First-principles data

1. KBC (No. 194): PET-OMAD-S (machine-learned potential) elastic constant C44 63.83 GPa, Poisson's ratio (Hill average) 0.137, longitudinal speed of sound in a polycrystal 9.171 km/s, transverse speed of sound in a polycrystal 5.946 km/s, elastic Debye temperature 865.2 K
2. NaSrAlH6 (F-43m), +4.5% shear strain between [001] and [110]: LDA theoretical smallest direct gap 2.174 eV
3. Ta-Pt compound Ta7Pt (No. 139): HSE06 density of states within about 0.2 eV of the Fermi level 0.580 states/eV per atom
4. Cs2CaMgI2Br4 (No. 139): SG4 mean electronic relative permittivity 3.416, long-wavelength refractive index (mean over directions) 1.848, birefringence (extraordinary less ordinary index) 0.038
5. rubidium cadmium indium fluoride RbCdInF6 (No. 149): PBEsol (remark: without LO-TO splitting) top optical phonon 457 cm⁻¹
6. lanthanum zinc oxide La2ZnO2 (No. 139): SevenNet-l3i5 (machine-learned potential) energy of formation -2.3 eV per atom
7. InSbO3 (No. 160): PBEsol lowest optical phonon at the zone centre (negative if imaginary) 122.2 cm⁻¹, mean electronic relative permittivity 4.493, long-wavelength refractive index (mean over directions) 2.120, birefringence (extraordinary less ordinary index) -0.079
8. Pb4Cd2S3Se3 (No. 12): PBEsol (remark: without LO-TO splitting) top optical phonon 212 cm⁻¹
9. Ga3AlP2As2 (No. 160): PBEsol (remark: doubtful) mean electronic relative permittivity 11.14, long-wavelength refractive index (mean over directions) 3.338
10. fluorite-type PtGa2 (No. 225), +2% uniaxial strain along [001]: HSE06 theoretical band gap 0.0 eV [lab value: unstrained PtGa2 (CaF2 type, Fm-3m): band gap 0 eV (a metal, no gap)]
11. PSeCl (No. 160): r2SCAN+D3(BJ) hole mass (harmonic mean over directions) 0.722 m_e
12. Ag2HgGeS3Se (Cm): r²SCAN (remark: without LO-TO splitting) top optical phonon 367 cm⁻¹
13. SO2 (No. 19), at 8 GPa: rVV10 theoretical smallest direct gap 2.325 eV
14. HfSn3S3Se5 (P3m1): r2SCAN+D3(BJ) theoretical smallest direct gap 1.188 eV
15. lanthanum osmium germanide LaOsGe3 (No. 107): r²SCAN energy of formation -0.6 eV per atom
16. KTlIn2Cl4 (P2/m): r²SCAN mean distance from the K site to its 6 nearest neighbours 3.150 Å